Simulation summary

Task: estimate the PET-OMat-S+D3(BJ) (machine-learned potential) result for the indium aluminum arsenide InAl2As3 (Imm2, no. 44) (external pressure of 2 GPa).
Answer: average lattice thermal conductivity at 300 K 19.75 W m-1 K-1 and average lattice thermal conductivity of the isotopically pure crystal at 300 K 19.77 W m-1 K-1

Q: What does PBEsol give for magnesium telluride (MgTe) (P4_2/mnm, no. 136) (external pressure of 4 GPa)?
A: The average lattice thermal conductivity at 300 K is 11.18 W m-1 K-1, the lattice contribution to the thermal conductivity normal to the c axis at 300 K is 11.14 W m-1 K-1, the c-axis phonon thermal conductivity κ_ph at T = 300 K is 11.24 W m-1 K-1 and the average lattice thermal conductivity of the isotopically pure crystal at 300 K is 11.62 W m-1 K-1.

Task: estimate the r2SCAN result for the barium strontium oxide BaSr3O4 (Pm-3m, no. 221) (external pressure of 8 GPa) (remark: doubtful: two programs disagree under PBEsol).
Answer: average lattice thermal conductivity at 300 K 8.560 W m-1 K-1 and average lattice thermal conductivity of the isotopically pure crystal at 300 K 8.587 W m-1 K-1

Q: What does PET-OMat-S (machine-learned potential) give for Ge5Si (Imm2, no. 44)?
A: The average lattice thermal conductivity at 300 K is 37.79 W m-1 K-1 and the average lattice thermal conductivity of the isotopically pure crystal at 300 K is 42.21 W m-1 K-1.